Formula, Symmetry, Case, Functional, Remark, Result
"methylated a-SiO2 representing SiOCH, with surface densities of 2.8 nm⁻² for Si-CH3 and 1.4 nm⁻² for OH", -, "reaction O-[C10H23Si]* + Ru(EtCp)2 → O-Ru(EtCp)* + [C10H23Si]EtCp (Ru(EtCp)2 = bis(ethylcyclopentadienyl)ruthenium) at a full inhibitor layer of (dimethylamino)dimethyl(octyl)silane (bound by SiMe2(nOct)(NMe2) + H* → SiC10H23* + C2H7N; 0.7 per nm²), 1.45 nm² supercell", r2SCAN+rVV10, "not checked against measurements; a higher saddle may lie on the way; from a constrained structure, not a true saddle; one patch of a glass that a learned potential made; the slab may have a lower form", transition-state energy (relative to the separated reactants) 2.95 eV; activation barrier (from the adsorbed state) 3.64 eV
"stepped (0001) surface of 4H-SiC (bilayer step height), all other surface sites capped by H", -, "reaction Cl* + H* → HCl(g) (recombinative desorption) at two neighbouring atoms of a step's edge (C-Cl and C-H), 2.62 nm² surface cell", HSE06-D3(BJ)//r2SCAN+rVV10, not checked against measurements, reaction energy (to the separated products) 3.24 eV
clean Cu(111) surface, -, "reaction Ru(tmm)(CO)3 → Ru(tmm)(CO)2* + CO* (Ru(tmm)(CO)3 = tricarbonyl(trimethylenemethane)ruthenium) at a full inhibitor layer of hexanethiol (bound by HexSH → C6H13S* + ½ H2; 6.1 per nm²), 1.48 nm² supercell, gas pressure 10 Pa", transition-state theory on optB88-vdW//r2SCAN+rVV10, "not checked against measurements; a surface atom is drawn up, over an unknown barrier; from a constrained structure, not a true saddle; with estimated vibrations", log10 of the rate constant of the reaction from the adsorbed state in s⁻¹ (250 °C) -68.6
alpha-quartz germanium dioxide, #152, "Al interstitial (Al_i), using elemental reference phases for the atomic chemical potentials", r2SCAN with HSE06 band edges, a lower state may be missing; an unsure finite-size correction; not checked against measurements, formation energy with Fermi level in mid gap -2.39 eV; most stable charge with Fermi level in mid gap 3 e
Cr(CO)6/fluorinated m-HfO2(-111) (18.3 F nm⁻²), -, "not dissociated, surface concentration 0.76E14 cm-2", ωB97M-V//r2SCAN+rVV10, "not checked against measurements; the surface is metastable, as it has a lower form; a bond of the surface opens", adsorption energy (negative if bound) -0.69 eV
unpassivated surface of amorphous InGaZnO4, -, "etch step COF2(g) → COF (on 1 Ga and 1 O) + F (on 2 Zn) (COF2 breaking its C-F bond), 1.16 nm² surface cell", RPBE//r2SCAN+rVV10, not checked against measurements; one patch of a glass that a learned potential made, reaction energy (from the separated reactants to the product) -0.57 eV
gaseous GeO2, -, name: germanium dioxide, ωB97X-D3(BJ), -, zero-point energy 0.155 eV
gaseous ZrFCl2, -, name: dichlorofluorozirconium, ωB97X-D3(BJ), -, zero-point energy 0.110 eV